{"compound": "Ca2Cu4SiGe", "space_group": "P-3m1", "system": "(10-10) surface, 3.5 Å film", "method": "HSE06", "calculated bandgap [eV]": 0.0}